Compound  Case  Functional  Remark  Result
Cu (111), bare  reaction Ru(PhEt)(Et-chd) → Ru(PhEt)* + Et-chd* (Ru(PhEt)(Et-chd) = (1-ethyl-1,4-cyclohexadiene)(ethylbenzene)ruthenium) at a full inhibitor layer of butanethiol (bound by BuSH → C4H9S* + ½ H2; 6.1 per nm²), less one molecule per cell,, 1.48 nm² cell, gas at 10 Pa  transition-state theory on r2SCAN+rVV10  not checked against measurements; a surface atom is drawn up, over an unknown barrier; from a constrained structure, not a true saddle; its electronic state is in doubt; the final products' energy is unknown; the inhibitors move aside, over an unknown barrier; with estimated vibrations  log₁₀ of the net reaction rate per surface site (s⁻¹) at 150 °C, side reactions ignored -45.0; log₁₀ of the net reaction rate per surface site (s⁻¹) at 250 °C, side reactions ignored -36.3; log₁₀ of the net reaction rate per surface site (s⁻¹) at 350 °C, side reactions ignored -30.3
H-terminated Si$_{0.5}$Ge$_{0.5}$(100)-(2×1) (one H per dimer atom)  reaction Ge-H* + Si3H8 → Ge-SiH3* + SiH3(SiH3), 1.22 nm² cell  ωB97M-V//r2SCAN+rVV10  r2SCAN+rVV10 missed its lab check on barriers; one random arrangement of the alloy  ΔE‡ (from the adsorbed state) 2.53 eV; E$_{TS}$ relative to the separated reactants 1.90 eV